First-principles data

An H atom (neighbours In at 1.74 Å (which has 4 O); nearest O at 2.67 and 2.82 Å) at an O vacancy holding one H (charge -1; as H on metal; the missing O was bonded to 3 In; nearest metals In at 2.1 Å, In at 2.1 Å, In at 2.2 Å, Ga at 3.3 Å and In at 3.3 Å) in amorphous mixed oxide of indium, gallium and zinc in the atomic proportions 2:1:2 was studied in HSE06 on r2SCAN geometries (remark: such values missed their lab check, which had only other elements; a learned potential made the glass; metals trap two of the electrons, and in HSE06 such forms are almost never as stable as charge +1), where its ²H quadrupolar coupling constant (C_Q) equals 0.061 MHz and its asymmetry η_Q of the quadrupole coupling tensor equals 0.06.
An H atom (of a hydroxyl; nearest O at 0.983 and 1.77 Å; its O has Zn at 1.96 Å (which has 4 O), In at 2.17 Å (6 O)) at interstitial H (charge +1; as a hydroxyl; nearest metals Zn at 2.3 Å, Ga at 2.4 Å, In at 2.5 Å, In at 2.8 Å and Zn at 3.0 Å) in amorphous phase of InGaZnO4 (3 K/ps quench) was studied in r²SCAN (remark: such values missed their lab check, which had only other elements; a learned potential made the glass; includes a lasting rearrangement of the glass), where its ²H quadrupolar coupling constant (C_Q) equals 0.233 MHz and its asymmetry η_Q of the quadrupole coupling tensor equals 0.06.
Within LAK on r2SCAN geometries, an H atom (of a hydroxyl; nearest O at 0.984 and 1.92 Å; its O has In at 2.16 Å (which has 6 O), In at 2.30 Å (6 O)) at interstitial H (charge -1; as a hydroxyl; nearest metals Zn at 2.2 Å, In at 2.6 Å, Zn at 2.9 Å, In at 3.1 Å and In at 3.1 Å) in amorphous ternary oxide containing indium and zinc in a mole ratio of 2 to 1 (remark: such values missed their lab check, which had only other elements; a learned potential made the glass; the structure isn't a minimum in HSE06; it may ionize in a larger cell; metals trap two of the electrons, and in HSE06 such forms are almost never as stable as charge +1; includes a lasting rearrangement of the glass) is found to have a ²H quadrupolar coupling constant (C_Q) of 0.236 MHz and an asymmetry η_Q of the quadrupole coupling tensor of 0.07.
An H atom (neighbours Ga at 1.58 Å (which has 3 O); nearest O at 2.62 and 2.75 Å) at an O vacancy holding one H (charge +1; as H on metal; the missing O was bonded to 2 Ga and 1 Zn; nearest metals Ga at 1.8 Å, Zn at 2.2 Å, Ga at 2.8 Å, Ga at 3.1 Å and Ga at 3.3 Å) in amorphous Ga-Zn oxide (Ga:Zn = 2:1) was studied in LAK on r2SCAN geometries (remark: such values missed their lab check, which had only other elements; a learned potential made the glass), where its ²H quadrupolar coupling constant (C_Q) equals 0.074 MHz and its asymmetry η_Q of the quadrupole coupling tensor equals 0.04.
An H atom (neighbours Zn at 1.73 Å (which has 3 O), In at 1.95 Å (5 O); nearest O at 2.72 and 2.74 Å) at an O vacancy holding two H (charge +2; as one H on metal and a hydroxyl; the missing O was bonded to 4 In and 1 Zn; nearest metals Zn at 2.0 Å, In at 2.3 Å, In at 2.6 Å, In at 2.7 Å and In at 2.8 Å) in amorphous ternary oxide containing indium and zinc in a mole ratio of 5 to 1 was studied in HSE06 on r2SCAN geometries (remark: such values missed their lab check, which had only other elements; a learned potential made the glass), where its ²H quadrupolar coupling constant (C_Q) equals 0.046 MHz and its asymmetry η_Q of the quadrupole coupling tensor equals 0.59.
Within r²SCAN, an H atom (of a hydroxyl; nearest O at 1.021 and 1.52 Å; its O has Zn at 2.00 Å (which has 3 O), Zn at 2.01 Å (4 O), Zn at 2.02 Å (4 O)) at interstitial H (charge -1; as a hydroxyl; nearest metals Zn at 2.4 Å, Zn at 2.5 Å, Zn at 2.5 Å, Zn at 2.6 Å and Zn at 2.7 Å) in amorphous ternary oxide containing indium and zinc in a mole ratio of 1 to 5 (remark: such values missed their lab check, which had only other elements; a learned potential made the glass; metals trap two of the electrons, and in HSE06 such forms are almost never as stable as charge +1; includes a lasting rearrangement of the glass) is found to have a ²H quadrupolar coupling constant (C_Q) of 0.145 MHz and an asymmetry η_Q of the quadrupole coupling tensor of 0.10.
An H atom (neighbours In at 1.86 Å (which has 5 O), In at 2.24 Å (5 O); nearest O at 2.53 and 2.82 Å) at interstitial H (charge -1; as H on metal; nearest metals In at 1.9 Å, In at 2.2 Å, In at 2.5 Å, In at 3.4 Å and In at 3.6 Å) in amorphous mixed oxide of indium, gallium and zinc in the atomic proportions 10:1:1 was studied in r²SCAN (remark: such values missed their lab check, which had only other elements; a learned potential made the glass; usually not the lowest form at this charge; includes a lasting rearrangement of the glass), where its ²H quadrupolar coupling constant (C_Q) equals 0.046 MHz and its asymmetry η_Q of the quadrupole coupling tensor equals 0.20.
Within HSE06 on r2SCAN geometries, an H atom (of a hydroxyl; nearest O at 0.995 and 1.71 Å; its O has In at 2.20 Å (which has 5 O), In at 2.21 Å (5 O), In at 2.62 Å (6 O)) at interstitial H (charge +1; as a hydroxyl; nearest metals In at 2.6 Å, In at 2.7 Å, In at 2.8 Å, In at 2.9 Å and In at 3.1 Å) in amorphous In2O3 (remark: such values missed their lab check, which had only other elements; a learned potential made the glass) is found to have a ²H quadrupolar coupling constant (C_Q) of 0.208 MHz and an asymmetry η_Q of the quadrupole coupling tensor of 0.07.
An H atom (of a hydroxyl; nearest O at 0.983 and 1.72 Å; its O has In at 2.19 Å (which has 6 O), In at 2.20 Å (6 O)) at interstitial H (charge +1; as a hydroxyl; nearest metals In at 2.4 Å, In at 2.8 Å, In at 2.8 Å, In at 2.9 Å and Ga at 3.0 Å) in amorphous mixed oxide of indium, gallium and zinc in the atomic proportions 4:1:1 was studied in r²SCAN (remark: such values missed their lab check, which had only other elements; a learned potential made the glass), where its ²H quadrupolar coupling constant (C_Q) equals 0.240 MHz and its asymmetry η_Q of the quadrupole coupling tensor equals 0.09.
An H atom (neighbours Ga at 1.68 Å (which has 4 O), In at 2.01 Å (5 O); nearest O at 2.50 and 2.54 Å) at an O vacancy holding two H (charge 0; as two H on metals; the missing O was bonded to 1 In and 3 Ga; nearest metals Ga at 2.1 Å, Ga at 2.1 Å, In at 2.3 Å, Ga at 2.8 Å and In at 3.5 Å) in amorphous ternary oxide containing indium and gallium in a mole ratio of 1 to 5 was studied in HSE06 on r2SCAN geometries (remark: such values missed their lab check, which had only other elements; a learned potential made the glass), where its ²H quadrupolar coupling constant (C_Q) equals 0.082 MHz and its asymmetry η_Q of the quadrupole coupling tensor equals 0.01.
Within r²SCAN, an H atom (neighbours Ga at 1.70 Å (which has 4 O), Zn at 1.85 Å (4 O); nearest O at 2.45 and 2.52 Å) at an O vacancy holding one H (charge -1; as H on metal; the missing O was bonded to 3 Ga and 1 Zn; nearest metals Ga at 2.0 Å, Ga at 2.2 Å, Ga at 2.4 Å, Zn at 2.4 Å and Ga at 3.0 Å) in amorphous mixed oxide of indium, gallium and zinc in the atomic proportions 1:3:2 (remark: such values missed their lab check, which had only other elements; a learned potential made the glass; it may ionize in a larger cell; metals trap two of the electrons, and in HSE06 such forms are almost never as stable as charge +1; includes a lasting rearrangement of the glass) is found to have a ²H quadrupolar coupling constant (C_Q) of 0.040 MHz and an asymmetry η_Q of the quadrupole coupling tensor of 0.80.
An H atom (of a hydroxyl; nearest O at 1.005 and 1.66 Å; its O has Ga at 1.98 Å (which has 5 O), Ga at 2.10 Å (5 O), In at 2.14 Å (6 O)) at interstitial H (charge +1; as a hydroxyl; nearest metals Ga at 2.5 Å, Ga at 2.6 Å, In at 2.7 Å, In at 2.8 Å and In at 2.9 Å) in amorphous ternary oxide containing indium and gallium in a mole ratio of 2 to 1 was studied in r²SCAN (remark: such values missed their lab check, which had only other elements; a learned potential made the glass), where its ²H quadrupolar coupling constant (C_Q) equals 0.180 MHz and its asymmetry η_Q of the quadrupole coupling tensor equals 0.03.